Calculated properties

[DD-RSH-CAM] MgAl2O4 spinel [Fd-3m], Si at the O position (remark: this charge state isn't settled): minimum Si–O interatomic distance in charge state +5 = 1.73 Å, Δr(Si) from the lattice site, q = +5 = 2.21 Å, minimum Si–O interatomic distance in charge state +4 = 1.75 Å, Δr(Si) from the lattice site, q = +4 = 1.36 Å, minimum Si–O interatomic distance in charge state +2 = 1.83 Å, Δr(Si) from the lattice site, q = +2 = 1.11 Å
[DD-RSH-CAM] α-SnO [P4/nmm], interstitial Si: minimum Si–O interatomic distance in charge state +2 = 1.73 Å
[HSE] rhombohedral perovskite LaAlO3, Si at the La position: minimum Si–O interatomic distance in charge state +1 = 1.71 Å, Δr(Si) from the lattice site, q = +1 = 1.27 Å, minimum Si–O interatomic distance in charge state -1 = 1.82 Å, Δr(Si) from the lattice site, q = -1 = 0.79 Å